Q: What does ωB97M-V//ωB97X-D3(BJ) give for the gas-phase dissociation SiH3Ph⁺ → SiH3 + Ph⁺ (remark: not checked against measurements)?
A: The dissociation energy at 0 K is 3.31 eV.

Q: What does ωB97M-V//ωB97X-D3(BJ) give for the gas-phase dissociation RhS⁺ → Rh⁺ + S (remark: not checked against measurements; an atom's spin-orbit lowering may be too small)?
A: The dissociation energy at 0 K is 2.39 eV.

Q: What does ωB97M-V//ωB97X-D3(BJ) give for the reaction SbH2(NCO)⁺(g) → SbH(NCO)(g) + H⁺(g) (remark: not checked against measurements)?
A: The dissociation energy at 0 K is 6.72 eV.

Q: What does ωB97M-V//ωB97X-D3(BJ) give for the dissociation of WSCl2⁻ into WSCl⁻ and Cl in the gas phase (remark: not checked against measurements; a ground state's spin is unsure)?
A: The dissociation energy at 0 K is 4.41 eV.

Q: What does ωB97M-V//ωB97X-D3(BJ) give for the gas-phase dissociation GeCl3(Me-amd)⁻ → GeCl2(Me-amd) + Cl⁻ (Me-amd: N,N'-dimethylacetamidinato) (remark: not checked against measurements)?
A: The dissociation energy at 0 K is 1.39 eV.

Task: estimate the ωB97M-V//ωB97X-D3(BJ) result for the dissociation of NiOBr⁻ into NiO⁻ and Br in the gas phase (remark: not checked against measurements; a ground state's spin is unsure).
Answer: dissociation energy at 0 K 4.92 eV

Q: What does ωB97M-V//ωB97X-D3(BJ) give for the gas-phase dissociation SiH(OSiH3)⁺ → SiH + SiH3O⁺ (rearranged) (remark: not checked against measurements)?
A: The dissociation energy at 0 K is 3.06 eV.

Task: estimate the ωB97M-V//ωB97X-D3(BJ) result for Si(SiH3)Cl⁺ → Si(SiH3)⁺ + Cl (gas phase) (remark: not checked against measurements).
Answer: dissociation energy at 0 K 3.76 eV